- spinel HgIn2S4: SCAN hole effective mass m_h* harmonically averaged over directions 0.860 m_e
- TiS3, free-standing 2D crystal: r²SCAN+D3(BJ)-ATM hole effective mass m_h* harmonically averaged over directions 0.470 m_e
- SnSSe, free-standing 2D crystal: DFT (PBEsol) hole effective mass m_h* harmonically averaged over directions 0.340 m_e
- TaNbAs2O10 (P4mm): DFT (r2SCAN) (remark: doubtful) hole effective mass m_h* harmonically averaged over directions 2.574 m_e
- ordered Hf0.5Zr0.5SnS4 (Pm), free-standing 2D crystal, 1 layer: optB88-vdW hole effective mass m_h* harmonically averaged over directions 0.375 m_e
- MnBi2Se2Te2 (R3m): DFT (LDA) hole effective mass m_h* harmonically averaged over directions 0.118 m_e, largest local spin magnetic moment μ_spin 4.606 Bohr magnetons
- ordered In0.5Al0.125Ga0.375N (Pm): DFT (PBE) hole effective mass m_h* harmonically averaged over directions 0.213 m_e, InGaN2–InAlN2 mixing energy (Pm endmembers as reference) -2.867 meV/atom
- SnSi3S4Se4 (P1): PBEsol+D3 (remark: doubtful) hole effective mass m_h* harmonically averaged over directions 1.366 m_e
- BaSrTi2O6 (P4/mmm): DFT (PBEsol) (remark: doubtful) hole effective mass m_h* harmonically averaged over directions 1.108 m_e
- AlIn2GaO6 (R3): DFT (PBE) (remark: doubtful) hole effective mass m_h* harmonically averaged over directions 1.942 m_e
- La2YScO6 (Pm): DFT (r2SCAN) (remark: doubtful) hole effective mass m_h* harmonically averaged over directions 2.695 m_e
- ordered ZnS0.8Te0.2 (I-4m2): DFT (r2SCAN) hole effective mass m_h* harmonically averaged over directions 0.473 m_e
- Hf2Zr3S10 (C2/m), sheet, 1 layer: PBE+D3(BJ) (remark: doubtful: differences from other cells or methods may come from unequal k-meshes, smearings or other settings) hole effective mass m_h* harmonically averaged over directions 0.256 m_e
- Cd2YBiO4Br2 (Pm): revPBE (remark: doubtful) hole effective mass m_h* harmonically averaged over directions 1.732 m_e
- K2SeBr3Cl3 (R-3m): PBE+D3(BJ) (remark: doubtful) hole effective mass m_h* harmonically averaged over directions 1.337 m_e
- SnCN2H5IBr2 (Pm): DFT (LDA) hole effective mass m_h* harmonically averaged over directions 0.153 m_e